[r²SCAN] Mg₃Pd (112̄0) (space group P6₃/mmc), 9.2 Å thin film: surface energy = 0.9 J/m²
[r²SCAN] Mn₅Ge (1 0 0) (space group Cmmm), 3.7 Å thin film (remark: doubtful: it includes the strain energy of another functional's geometry): surface energy = 2.0 J/m²
[SevenNet-l3i5 (machine-learned potential)] Rh2CoAl (space group Fm-3m), (110) surface, 8.3 Å film: surface energy = 1.9 J/m²
[DFT-LDA] Rh5Sn (space group Cmmm), (010) surface, 5.8 Å film (remark: doubtful: it includes the strain energy of another functional's geometry): surface energy = 3.2 J/m²
[r²SCAN] Rb₃As₂ (1 1 0) (space group C2/c), 6.3 Å thin film: surface energy = 0.2 J/m²
[HISS] Zr₂Sn (1 0 1) (space group I4/mcm), 8.7 Å thin film (remark: doubtful: it includes the strain energy of another functional's geometry): surface energy = 1.7 J/m²
[SevenNet-l3i5 (machine-learned potential)] Sc₄TiIr₅ (1 1 0) (space group P4/mmm), 8.7 Å thin film: surface energy = 1.4 J/m²
[EAM (force field)] Ti2Mo5 (space group R-3m), (0001) surface, 6.4 Å film: surface energy = 2.5 J/m²
[r²SCAN] MnPd8 (space group I4/mmm), (110) surface, 11.6 Å film (remark: doubtful: it includes the strain energy of another functional's geometry): surface energy = 1.7 J/m²
[GGA-PBEsol] YZnSbO (1 0 0) (space group P4/nmm), 4.0 Å thin film: surface energy = 0.7 J/m²
[MACE-MPA-0 (machine-learned potential)] Ti2RhSi2 (space group P4/mbm), (100) surface, 6.1 Å film: surface energy = 2.1 J/m²
[vdW-DF3-opt2] AlBN₂ (1 0 0) (space group P4̄m2), 12.6 Å thin film (remark: doubtful: it includes the strain energy of another functional's geometry): surface energy = 2.1 J/m²
[GGA-PBEsol] RhNi2Zn3 (space group P4/mmm), (101) surface, 5.5 Å film: surface energy = 2.2 J/m²
[SG4] Pt₂Si₃ (101̄0) (space group P6₃/mmc), 6.8 Å thin film (remark: doubtful: it includes the strain energy of another functional's geometry): surface energy = 2.1 J/m²
[HSEsol] Ca₅Ag₄Zn (1 0 1) (space group P4/mmm), 14.3 Å thin film (remark: doubtful: it includes the strain energy of another functional's geometry): surface energy = 0.8 J/m²
[GGA-PBEsol] ScPdSi (112̄0) (space group P6̄m2), 8.4 Å thin film: surface energy = 1.9 J/m²
[HSE] RbMgCrF6 (space group P312), (11-20) surface, 10.5 Å film: surface energy = 0.6 J/m²
[SevenNet-0 (machine-learned potential)] SrCa₂Te₃ (0 1 0) (space group Immm), 6.4 Å thin film: surface energy = 0.2 J/m²
[PBEsol+D3] AuGa (1 0 0) (space group Pnma), 12.1 Å thin film (remark: doubtful: it includes the strain energy of another functional's geometry): surface energy = 1.5 J/m²
[GGA-PBEsol] AgZn₄ (0 0 1) (space group Immm), 6.8 Å thin film: surface energy = 1.2 J/m²
[r²SCAN] SrAgO₂ (1 1 0) (space group C2/m), 14.3 Å thin film: surface energy = 1.4 J/m²
[HSE] MgCd2Zn3S6 (space group P31m), (10-10) surface, 11.7 Å film: surface energy = 0.3 J/m²
[PET-MAD-S 1.6 (machine-learned potential)] RbK2P (space group Fm-3m), (110) surface, 14.0 Å film: surface energy = 0.3 J/m²
[PET-OMAD-S (machine-learned potential)] ordered Mg₀.₂Zn₀.₈Zr (1 0 1) (space group P4/mmm), 6.5 Å thin film: surface energy = 1.7 J/m²